Simulation summary

crystal & space group & functional & remark & result \\
\hline
barium thioaluminate & I422, #97 & HISS & - & elastic constant C$_{33}$ 113.8 GPa; elastic constant C$_{44}$ 21.19 GPa; VRH Poisson's ratio 0.253; longitudinal wave velocity of the polycrystalline aggregate 4.677 km/s; transverse acoustic velocity v$_{T}$ in polycrystalline form 2.689 km/s; elastic-constant Debye temperature T$_{D}$ 302.3 K \\
LaNiSiN & P4/nmm, #129 & PBEsol & - & elastic constant C$_{33}$ 287.1 GPa; elastic constant C$_{44}$ 78.53 GPa; VRH Poisson's ratio 0.297; longitudinal wave velocity of the polycrystalline aggregate 6.052 km/s; transverse acoustic velocity v$_{T}$ in polycrystalline form 3.250 km/s; elastic-constant Debye temperature T$_{D}$ 439.0 K \\
NaAsSe$_{2}$ & R-3m, #166 & PBEsol & - & elastic constant C$_{33}$ 66.54 GPa; elastic constant C$_{44}$ 25.50 GPa; VRH Poisson's ratio 0.248; longitudinal wave velocity of the polycrystalline aggregate 4.186 km/s; transverse acoustic velocity v$_{T}$ in polycrystalline form 2.424 km/s; elastic-constant Debye temperature T$_{D}$ 283.2 K \\
In$_{4}$GeS$_{3}$ & I4/mmm, #139 & HSE06 & - & elastic constant C$_{33}$ 126.7 GPa; elastic constant C$_{44}$ 32.00 GPa; VRH Poisson's ratio 0.273; longitudinal wave velocity of the polycrystalline aggregate 4.389 km/s; transverse acoustic velocity v$_{T}$ in polycrystalline form 2.454 km/s; elastic-constant Debye temperature T$_{D}$ 289.8 K \\
Sr$_{2}$RhAuN & P4/mmm, #123 & PBEsol & - & elastic constant C$_{33}$ 311.5 GPa; elastic constant C$_{44}$ 25.83 GPa; isotropically averaged Drude plasma energy 4.810 eV; in-plane Drude plasma frequency 3.198 eV; bare c-axis plasma frequency ω$_{p}$,c 6.996 eV; direction-averaged ρλ 15.08 10⁻¹⁶ Ω m² \\
Mg4TeSe3 & P63mc & PBEsol & - & elastic constant C$_{33}$ 64.42 GPa; elastic constant C$_{44}$ 12.61 GPa; largest normal-mode wavenumber at the simulation cell's Brillouin-zone center 295.8 1/cm; formation energy referenced to the P63mc phases of MgTe and MgSe 8.554 meV per atom; VRH Poisson's ratio 0.363; longitudinal wave velocity of the polycrystalline aggregate 4.258 km/s \\
CaZnSi & I4$_{1}$md, #109 & PBEsol & - & elastic constant C$_{33}$ 151.8 GPa; elastic constant C$_{44}$ 40.40 GPa; isotropically averaged Drude plasma energy 3.604 eV; in-plane Drude plasma frequency 4.162 eV; bare c-axis plasma frequency ω$_{p}$,c 2.078 eV; direction-averaged ρλ 18.49 10⁻¹⁶ Ω m² \\
Nb$_{4}$AuSiC$_{2}$ & P-6m2, #187 & PBEsol & - & elastic constant C$_{33}$ 311.6 GPa; elastic constant C$_{44}$ 108.7 GPa; VRH Poisson's ratio 0.324; longitudinal wave velocity of the polycrystalline aggregate 6.038 km/s; transverse acoustic velocity v$_{T}$ in polycrystalline form 3.083 km/s; elastic-constant Debye temperature T$_{D}$ 424.9 K \\
NaLuSb$_{2}$O$_{6}$ & R3, #146 & PBEsol & doubtful: two programs disagree under PBEsol & elastic constant C$_{33}$ 48.46 GPa; VRH Poisson's ratio 0.243; longitudinal wave velocity of the polycrystalline aggregate 4.251 km/s \\
NaZn2AlS4 & I-42m & HSE06 & - & elastic constant C$_{33}$ 70.52 GPa; elastic constant C$_{44}$ 33.42 GPa; VRH Poisson's ratio 0.335; longitudinal wave velocity of the polycrystalline aggregate 5.527 km/s; transverse acoustic velocity v$_{T}$ in polycrystalline form 2.756 km/s; elastic-constant Debye temperature T$_{D}$ 332.0 K \\
SrNiBr$_{6}$ & R-3m, #166 & HSE06 & doubtful: it relaxed to a cell whose proportions differ from the given one's by over 8% & elastic constant C$_{33}$ 48.52 GPa; elastic constant C$_{44}$ 3.52 GPa; VRH Poisson's ratio 0.276; longitudinal wave velocity of the polycrystalline aggregate 1.570 km/s; transverse acoustic velocity v$_{T}$ in polycrystalline form 0.873 km/s; elastic-constant Debye temperature T$_{D}$ 88.73 K \\
YZrPd$_{2}$Sb$_{2}$ & P-3m1, #164 & PBEsol & - & elastic constant C$_{33}$ 96.58 GPa; elastic constant C$_{44}$ 38.36 GPa; VRH Poisson's ratio 0.343; longitudinal wave velocity of the polycrystalline aggregate 4.202 km/s; transverse acoustic velocity v$_{T}$ in polycrystalline form 2.056 km/s; elastic-constant Debye temperature T$_{D}$ 251.0 K \\
ScMo2Al4 & I4/mmm & PBEsol & - & elastic constant C$_{33}$ 313.4 GPa; elastic constant C$_{44}$ 78.33 GPa; VRH Poisson's ratio 0.238; longitudinal wave velocity of the polycrystalline aggregate 7.269 km/s; transverse acoustic velocity v$_{T}$ in polycrystalline form 4.259 km/s; elastic-constant Debye temperature T$_{D}$ 554.5 K \\
TiMoSi$_{2}$C$_{4}$ & P3m1, #156 & vdW-DF2 & - & elastic constant C$_{33}$ 322.9 GPa; elastic constant C$_{44}$ 65.30 GPa; VRH Poisson's ratio 0.281; longitudinal wave velocity of the polycrystalline aggregate 8.291 km/s; transverse acoustic velocity v$_{T}$ in polycrystalline form 4.578 km/s; elastic-constant Debye temperature T$_{D}$ 656.5 K \\
ScAgSn$_{2}$ & P4/mmm, #123 & PBEsol & - & elastic constant C$_{33}$ 127.7 GPa; elastic constant C$_{44}$ 22.27 GPa; isotropically averaged Drude plasma energy 5.448 eV; in-plane Drude plasma frequency 5.100 eV; bare c-axis plasma frequency ω$_{p}$,c 6.085 eV; direction-averaged ρλ 12.24 10⁻¹⁶ Ω m² \\
YAu$_{2}$Zn$_{3}$ & P6/mmm, #191 & PBEsol & - & elastic constant C$_{33}$ 216.3 GPa; elastic constant C$_{44}$ 43.67 GPa; isotropically averaged Drude plasma energy 4.663 eV; in-plane Drude plasma frequency 3.994 eV; bare c-axis plasma frequency ω$_{p}$,c 5.774 eV; direction-averaged ρλ 16.05 10⁻¹⁶ Ω m² \\
YZnBC & P4/nmm, #129 & HSE06 & - & elastic constant C$_{33}$ 270.0 GPa; elastic constant C$_{44}$ 67.56 GPa; VRH Poisson's ratio 0.236; longitudinal wave velocity of the polycrystalline aggregate 6.358 km/s; transverse acoustic velocity v$_{T}$ in polycrystalline form 3.735 km/s; elastic-constant Debye temperature T$_{D}$ 520.3 K \\
CsNaOsO$_{4}$ & I-4, #82 & HISS+SOC & - & elastic constant C$_{33}$ 24.16 GPa; elastic constant C$_{44}$ 3.84 GPa; VRH Poisson's ratio 0.335; longitudinal wave velocity of the polycrystalline aggregate 2.415 km/s; transverse acoustic velocity v$_{T}$ in polycrystalline form 1.203 km/s; elastic-constant Debye temperature T$_{D}$ 140.1 K \\
WVC$_{2}$ & P-6, #174 & PBEsol & - & elastic constant C$_{33}$ 675.0 GPa; elastic constant C$_{44}$ 127.0 GPa; VRH Poisson's ratio 0.304; longitudinal wave velocity of the polycrystalline aggregate 6.952 km/s; transverse acoustic velocity v$_{T}$ in polycrystalline form 3.692 km/s; elastic-constant Debye temperature T$_{D}$ 562.3 K \\
Ti2Cu2Si2AsP & P4mm & PBEsol & - & elastic constant C$_{33}$ 190.9 GPa; elastic constant C$_{44}$ 90.76 GPa; VRH Poisson's ratio 0.248; longitudinal wave velocity of the polycrystalline aggregate 6.684 km/s; transverse acoustic velocity v$_{T}$ in polycrystalline form 3.869 km/s; elastic-constant Debye temperature T$_{D}$ 534.0 K \\
ZrSn2S6 & R-3 & rVV10 & - & elastic constant C$_{33}$ 32.96 GPa; elastic constant C$_{44}$ 8.60 GPa; VRH Poisson's ratio 0.280 \\
BaPd$_{2}$Ag$_{4}$ & I4/mmm, #139 & SOGGA & - & elastic constant C$_{33}$ 178.3 GPa; elastic constant C$_{44}$ 31.72 GPa; VRH Poisson's ratio 0.356 \\
InGa$_{3}$P$_{2}$Sb$_{2}$ & P-4m2, #115 & r2SCAN & - & elastic constant C$_{33}$ 101.9 GPa; elastic constant C$_{44}$ 44.27 GPa; VRH Poisson's ratio 0.256; Vickers hardness (empirical model) 5.622 GPa; longitudinal wave velocity of the polycrystalline aggregate 4.720 km/s; transverse acoustic velocity v$_{T}$ in polycrystalline form 2.703 km/s \\
LiSc2NbO6 & R3 & r2SCAN & - & elastic constant C$_{33}$ 165.2 GPa; elastic constant C$_{44}$ 58.34 GPa; VRH Poisson's ratio 0.259; longitudinal wave velocity of the polycrystalline aggregate 7.005 km/s; transverse acoustic velocity v$_{T}$ in polycrystalline form 3.996 km/s; elastic-constant Debye temperature T$_{D}$ 585.1 K \\